Simulation summary

ordered AgInSe1.25S0.75 (P1) by MS1 (remark: doubtful: it includes the strain energy of another functional's geometry) -> energy of mixing from AgInS2 and AgInSe2 in the Pna21 structure 2.913 meV/atom
Pb2CdSSe2 (I4mm) by WC -> density of states within about 0.2 eV of the Fermi level 0.074 states/eV per atom
(100) ordered In0.5Al0.5P0.5As0.5 surface (Pmn2_1), slab thickness = 4.1 Å by PBEsol -> electron affinity 3.78 eV
Sr2OsO6 (P-3), neutral O self-interstitial (O_i), 27-atom supercell, elemental reference states by r2SCAN -> formation energy 1.38 eV
KNaTiF6 (P312) by HSE03 -> calculated widest gap near the Fermi level 7.019 eV, calculated gap between filled and empty levels 7.019 eV
CaMg3Al8 (P3m1), Sn substituting for Al (Sn_Al) (site 4 of 4), 1 out of 24 by r2SCAN -> density of states within about 0.4 eV of the Fermi level 0.404 states/eV per atom
LaZn2GaGe (P4/nmm), neutral Ga vacancy, 40-atom cell by HSE06 -> density of states within about 0.4 eV of the Fermi level 0.207 states/eV per atom
Co2NiPt3Cu8 (C2) by r2SCAN -> calculated band gap 0.00 eV
Pb4Cd3SnSe8 (Pm), neutral Pb vacancy (V_Pb) (site 3 of 4), 32-atom supercell, elemental reference states by LDA (remark: doubtful: it includes the strain energy of another functional's geometry) -> formation energy 2.14 eV
TlGaSe2 (I4/mcm) by PBEsol -> formation energy -0.53 eV/atom
(110) TaNb2Al9 surface (C2/m), slab thickness = 10.5 Å by r2SCAN -> work function 3.99 eV
Cd2SnBr6 (C2/m), neutral Sn vacancy, 36-atom cell, from the pure elements by optB86b-vdW (remark: doubtful: it includes the strain energy of another functional's geometry) -> formation energy 2.21 eV